Simulation summary

At the r2SCAN level, monoclinic AgPb(CO3)2 [C2/c, monoclinic] shows a conduction-band effective mass of 2.00 m_0. According to r2SCAN+rVV10, Rb4H3Cl [Cmmm] has a conduction-band effective mass of 0.75 m_0. At the r2SCAN+U+rVV10 level, triclinic NaIn2TiBr6 [P-1, triclinic] shows a conduction-band effective mass of 5.30 m_0. At the r2SCAN+rVV10 level, orthorhombic K3WOS3Cl [Pca21, orthorhombic] shows a conduction-band effective mass of 1.90 m_0. According to r2SCAN+rVV10, monoclinic Sr2GeAs2 [P21/c, monoclinic] has a conduction-band effective mass of 0.49 m_0. At the r2SCAN level, tetragonal PbCuSF [P4/nmm, tetragonal] shows a conduction-band effective mass of 0.63 m_0. At the r2SCAN level, LiPtRhO4 [Imma] shows a conduction-band effective mass of 0.91 m_0. According to r2SCAN+rVV10, tetragonal Fr3KPo2 [P-4m2, tetragonal] has a conduction-band effective mass of 0.26 m_0. According to r2SCAN+rVV10, triclinic C13H11NO3S [P-1, triclinic] has a conduction-band effective mass of 6.10 m_0. According to r2SCAN, tetragonal Li2PtCl4 [P4/mmm, tetragonal] has a conduction-band effective mass of 0.74 m_0. At the r2SCAN+rVV10 level, triclinic C9H12OS5 [P-1, triclinic] shows a conduction-band effective mass of 3.40 m_0. According to r2SCAN+rVV10, triclinic C16H16N2O2 [P-1, triclinic] has a conduction-band effective mass of 1.90 m_0. According to r2SCAN, tetragonal Cs4Sr3F10 [I4/mmm, tetragonal] has a conduction-band effective mass of 0.56 m_0. At the r2SCAN level, Na2LiBe2H7 [P-421m] shows a conduction-band effective mass of 1.50 m_0. At the r2SCAN level, monoclinic Y(OH)2F [P21/m, monoclinic] shows a conduction-band effective mass of 0.69 m_0. At the r2SCAN level, beta-BiBO [P21/c, monoclinic] shows a conduction-band effective mass of 6.20 m_0. According to r2SCAN+rVV10, tetragonal Sr2BiH [P4/nmm, tetragonal] has a conduction-band effective mass of 0.51 m_0. According to r2SCAN+rVV10, tetragonal NaBaIF2 [P4mm, tetragonal] has a conduction-band effective mass of 0.44 m_0. At the HSE06 level, rhombohedral Sr3NiRhO6 [R-3c, rhombohedral] shows a conduction-band effective mass of 8.70 m_0. At the r2SCAN+U level, monoclinic Sr3NiScO6 [C2/c, monoclinic] shows a conduction-band effective mass of 4.40 m_0. According to r2SCAN+U, rhombohedral Mg8Mn3O11 [R-3m, rhombohedral] has a conduction-band effective mass of 0.46 m_0. At the r2SCAN+rVV10 level, Tl2AgCuS2 [Ibam] shows a conduction-band effective mass of 0.22 m_0. At the r2SCAN+rVV10 level, trigonal CsNBr [P-3m1, trigonal] shows a conduction-band effective mass of 8.00 m_0. At the r2SCAN+rVV10 level, Tl2BiP2S7 [C2/c] shows a conduction-band effective mass of 1.40 m_0.